First-principles data

Formula, Symmetry, System, Method, Average nearest-neighbor distance [Å], Separation of the film's two opposite outermost atomic planes [Å], Shortest interatomic contact [Å]
NiPtSi2, "Pmc2_1, No. 26", "(010) face, 11.6 Å film", r2SCAN, 2.313, 10.33, 2.261